Simulation summary

GeIr4Mg3 (Im-3m) / PBEsol, Reuss's bound at 300 K / PBEsol Reuss bulk modulus K_R at 300 K 179.8 GPa
PaTiTc2 (Fm-3m) / PBEsol, Reuss's bound at 300 K / PBEsol Reuss bulk modulus K_R at 300 K 183 GPa
AlCa2LaO5 (P4mm) / PBEsol, Reuss's bound at 300 K / PBEsol Reuss bulk modulus K_R at 300 K 138 GPa
Ru2Be3 (P4/mbm) / PBEsol, Reuss's bound at 300 K / PBEsol Reuss bulk modulus K_R at 300 K 214.2 GPa
B4C4SmTh (P4/m) / PBEsol, Reuss's bound at 300 K / PBEsol Reuss bulk modulus K_R at 300 K 174 GPa
GePb3Zr5 (P6_3/mcm) / PBEsol, Reuss's bound at 300 K / PBEsol Reuss bulk modulus K_R at 300 K 107.9 GPa
NiPb (P6_3/mmc) / PBEsol, Reuss's bound at 300 K / PBEsol Reuss bulk modulus K_R at 300 K 98 GPa
HoRu2P2 (I4/mmm) / PBEsol, Reuss's bound at 300 K / PBEsol Reuss bulk modulus K_R at 300 K 179 GPa
NiSi2P3 (Cmc21) / PBEsol, Reuss's bound at 300 K / PBEsol Reuss bulk modulus K_R at 300 K 110.5 GPa
CN2TaZr2 (P-3m1) / PBEsol, Reuss's bound at 300 K / PBEsol Reuss bulk modulus K_R at 300 K 271 GPa
CTi2Zn (P6_3/mmc) / PBEsol, Reuss's bound at 300 K / PBEsol Reuss bulk modulus K_R at 300 K 125 GPa
Co3OsSb12 (R-3) / PBEsol, Reuss's bound at 300 K / PBEsol Reuss bulk modulus K_R at 300 K 94.8 GPa
B2Ta3 (P4/mbm) / PBEsol, Reuss's bound at 300 K / PBEsol Reuss bulk modulus K_R at 300 K 270 GPa
YAlSi (P-6m2) / PBEsol, Reuss's bound at 300 K / PBEsol Reuss bulk modulus K_R at 300 K 82 GPa
P12Ru4Y (Im-3) / PBEsol, Reuss's bound at 300 K / PBEsol Reuss bulk modulus K_R at 300 K 173.8 GPa; vs experiment: bulk modulus = 183 GPa (filled skutterudite)
Hf6PtAl2 (P-62m) / PBEsol, Reuss's bound at 300 K / PBEsol Reuss bulk modulus K_R at 300 K 125 GPa
Mg2Mo5N9Zn2 (P-6m2) / PBEsol, Reuss's bound at 300 K / PBEsol Reuss bulk modulus K_R at 300 K 261.9 GPa
AsGaSi2 (P3m1) / PBEsol, Reuss's bound at 300 K / PBEsol Reuss bulk modulus K_R at 300 K 78.5 GPa
Au4In2Sr (I4/mmm) / PBEsol, Reuss's bound at 300 K / PBEsol Reuss bulk modulus K_R at 300 K 78.9 GPa
Er2Pd6Be (Fm-3m) / PBEsol, Reuss's bound at 300 K / PBEsol Reuss bulk modulus K_R at 300 K 143.8 GPa
Al6P8YZn2 (P3m1) / PBEsol, Reuss's bound at 300 K / PBEsol Reuss bulk modulus K_R at 300 K 85.8 GPa
BaZnGe (P63/mmc) / PBEsol, Reuss's bound at 300 K / PBEsol Reuss bulk modulus K_R at 300 K 43 GPa
CrHf2MgN4 (I-4m2) / PBEsol, Reuss's bound at 300 K / PBEsol Reuss bulk modulus K_R at 300 K 218 GPa
Al4CO3S (Cmc2_1) / PBEsol, Reuss's bound at 300 K / PBEsol Reuss bulk modulus K_R at 300 K 121.7 GPa
La2Hg2Cd12Zn3 (C2/m) / PBEsol, Reuss's bound at 300 K / PBEsol Reuss bulk modulus K_R at 300 K 64 GPa
EuP12Ru4 (Im-3) / PBEsol, Reuss's bound at 300 K / PBEsol Reuss bulk modulus K_R at 300 K 169.7 GPa
P2Rh2Tm (P-3m1) / PBEsol, Reuss's bound at 300 K / PBEsol Reuss bulk modulus K_R at 300 K 152 GPa
DySnZn (P6_3/mmc) / PBEsol, Reuss's bound at 300 K / PBEsol Reuss bulk modulus K_R at 300 K 67.2 GPa
RuSi3Y (I4mm) / PBEsol, Reuss's bound at 300 K / PBEsol Reuss bulk modulus K_R at 300 K 127.2 GPa
La3P8Th5 (R-3m) / PBEsol, Reuss's bound at 300 K / PBEsol Reuss bulk modulus K_R at 300 K 100.7 GPa
Er3Sc (Pm-3m) / PBEsol, Reuss's bound at 300 K / PBEsol Reuss bulk modulus K_R at 300 K 45 GPa
YNiC (P42/mmc) / PBEsol, Reuss's bound at 300 K / PBEsol Reuss bulk modulus K_R at 300 K 138.1 GPa